Simulation summary

| Formula | Theory | Remark | Result |
|---|---|---|---|
| amorphous Ho0.5Sr0.5O1.07N0.12 on GaN | r2SCAN with hybrid band edges | a learned potential made the glass; this method failed a lab check: barrier for electrons; 4f levels left out | barrier height for electrons going from GaN to Ho0.5Sr0.5O1.07N0.12 1.148 eV |
| Ir(100) [Fm-3m]/InGaAs2(001) [P-4m2] [zincblende (100)] interface | r2SCAN+rVV10 with HSE06 band edges | this method failed a lab check: a barrier's change between two metals on one substrate | Schottky barrier to the conduction band 0.16 eV; Schottky barrier to the valence band 0.40 eV |
| crystalline Re3Mg on amorphous HfO2 with 2 O/nm² between them | r2SCAN with HSE06 band edges | a learned potential made the glass; doubtful | Schottky barrier to the valence band 3.95 eV |
| Cmcm YGe3(010) on R-3 ZnPtF6(11-20) | r2SCAN+rVV10 | this method failed a lab check: work of separation | ideal work of separation (W_sep) 5.67 J/m^2 |
| KxAg1−xNbO3 (x = 0.5)/LaxY1−xScO3 (x = 0.5) interface on K0.5Ag0.5NbO3(001) | a dielectric-dependent hybrid with spin–orbit coupling | this method failed a lab check: barrier for electrons | barrier height for electrons going from K0.5Ag0.5NbO3 to La0.5Y0.5ScO3 3.135 eV |
| YNiBi(110) [F-43m] with an AgAlTe2(101) [I-42d] overlayer | r2SCAN+rVV10 | - | ideal work of separation (W_sep) 1.08 J/m^2; shortest film–substrate distance 2.33 angstrom; interface dipole barrier 0.76 eV |
| GaP(001) with a Li overlayer | r2SCAN with HSE06 band edges | this method failed a lab check: a barrier's change between two contacts on one III–V crystal; this method failed a lab check: a barrier's change between two nitrides or other such compounds on Si or Ge | Schottky barrier to the conduction band 0.83 eV; Schottky barrier to the valence band 1.41 eV |
| Ta2Ti2O9 gate dielectric on GaN | r2SCAN with hybrid band edges | a learned potential made the glass; this method failed a lab check: barrier for electrons | barrier height for electrons going from GaN to Ta2Ti2O9 0.936 eV |
| bilayer Ni2AsTe2 | r2SCAN+rVV10 | this method failed a lab check: work of separation | work of adhesion (Wad) 0.378 J/m^2 |
| Mo2N(001) [I41/amd]/AlInAs2(001) [P-4m2] [zincblende (100)] interface | r2SCAN+rVV10 with HSE06 band edges | this method failed a lab check: a barrier's change between two metals on one substrate | Schottky barrier to the conduction band 0.88 eV; Schottky barrier to the valence band 0.52 eV |
| SnF4(001) [I4/mmm] with a Ba2PdF6(100) [Cmce] overlayer | r2SCAN+rVV10 | - | ideal work of separation (W_sep) 0.31 J/m^2; shortest film–substrate distance 2.64 angstrom; interface dipole barrier -1.06 eV |
| c-BN(001) with an YGa overlayer | r2SCAN | - | interface energy E_int 2.51 J/m^2 |